Simulation summary

1. TiWB3 (Cmcm): PBEsol energy of formation -0.58 eV per atom
2. CuAu-ordered InGaSb2: PET-MAD-S 1.6 (machine-learned potential) elastic constant C44 31.63 GPa, Poisson's ratio (Hill average) 0.270, Vickers hardness (empirical estimate) 3.623 GPa, longitudinal speed of sound in a polycrystal 3.699 km/s, transverse speed of sound in a polycrystal 2.076 km/s, elastic Debye temperature 216.8 K
3. Sn5Si3 (P3m1): r2SCAN (remark: doubtful: it includes the strain energy of another functional's geometry) energy of formation 0.19 eV per atom
4. CoNiZnSn (P4mm), biaxially strained by +1.2% in the (001) plane: LDA net moment 0.12 μB per atom
5. PtSSe, 2D sheet: HSE06@PBE (remark: doubtful) electron affinity 4.35 eV
6. MnB2 (P6/mmm), +0.75% biaxial strain in the (0001) plane: PBEsol net moment 0.00 μB per atom [experiment: unstrained MnB2 (AlB2 type, P6/mmm): saturation moment per atom = 0.0833 μB (bulk magnetic measurements)]
7. VSnSe2S2 (P3m1), -1.5% [1-100] uniaxial strain: optB88-vdW computed band gap 0.00 eV
8. Dy3Fe2Si7 (Cmmm): PBE volume 16.7 Å³ per atom